First-principles data

Compound & System & Functional & Remark & Surface reaction energy ΔE, each adsorbate in its own cell [eV] \\
\hline
reaction cyclo[CH2CH2CH2CHCHCH]* → chd* + H* on Si-terminated hexagonal MoSi2(10-11) & chd: 1,3-cyclohexadiene & optB88-vdW//rev-vdW-DF2 & not checked against measurements & -0.13 \\